According to PET-OMat-S (machine-learned potential), a Bi_{Zr} center in ordered Zr0.25Ti0.75N [Cmmm] (1 in every 4 substituted) has an energy of substitution of 8.1 eV.
At the PBE level, a B_{N} center (next to 4 Hf and 2 Ti) in HfTi2N3 [I4/mmm] (1 in every 15 substituted) (remark: doubtful: it includes the strain energy of another functional's geometry) shows an energy of substitution of 2.9 eV.
At the PBEsol level, a Ga_{Ag} center (9-fold site) in MgYAg [P31m] (1 in every 9 substituted) shows an energy of substitution of -0.7 eV.
According to PBEsol, an I_{Br} center (site 1 of 2) in ordered LiBr0.5Cl0.5 [Imma] (1 in every 8 substituted) has an energy of substitution of 0.8 eV.
At the PBE+D3(BJ) level, Cl substituting for Se (next to 2 Mo and 1 W) in NbW2MoSe8 [Pmm2] (1 in 16) shows an energy of substitution of 0.3 eV.
According to PBEsol, a Pd_{Ge} center in ordered Si0.5Ge0.5O2 [Cmmm] (1 in every 4 substituted) (remark: doubtful: it includes the strain energy of another functional's geometry) has an energy of substitution of 3.9 eV.
At the LDA level, F substituting for O (6-fold site) in hexagonal La2O3 [P-3m1] (under +1% of biaxial strain in the (0001) plane, 1 in 18) (remark: doubtful: it includes the strain energy of another functional's geometry) shows an energy of substitution of 0.5 eV.
According to PET-OMat-S (machine-learned potential), a Cd_{Ga} center (site 1 of 5) in ordered GaP0.4As0.6 [Cm] (1 in every 15 substituted) has an energy of substitution of 0.8 eV.
At the PBE level, substitutional vanadium on the Re site in cubic ReO3 (1 in every 8 substituted) (remark: doubtful) shows an energy of substitution of -1.6 eV.
According to PBEsol, a Bi_{Sn} center in SnGe9Si2 [P3m1] (1 in every 4 substituted) has an energy of substitution of 0.8 eV.
According to MACE-MPA-0 (machine-learned potential), an As_{S} center in a sheet of TiSnSSe3 (1 in every 6 substituted) has an energy of substitution of 0.9 eV.
According to PBEsol+D3(BJ), a Zn_{Ga} center in GaBP2 [P3m1] (1 in every 9 substituted) (remark: doubtful: it includes the strain energy of another functional's geometry) has an energy of substitution of 0.0 eV.